DFT results

PW91 run on zinc-blende InSb in F-43m, (110) surface, 14.1 Å film finished: ionization potential = 4.40 eV [observed: ionisation energy = 4.77 eV (single crystal, (110) face, 300 K, p-type, 5e14 cm-3, photoelectric emission)]